Calculated properties

When the (114) face of Ga₂Co₅Mn in I4/mmm is calculated with DFT-r2SCAN, the surface formation energy is 2.03 J m-2.

When the (110) face of ZrLa₂O₅ in Pnma is calculated with r2SCAN+rVV10, the surface formation energy is 1.10 J m-2.

We ran r2SCAN+rVV10 on BeZn₃O₄ in I4̄2m and found that its average volume per atom is 10.2 Å³/atom.

We ran DFT-r2SCAN on CsBiF6 in R-3 and found that its bulk modulus B0 is 14 GPa.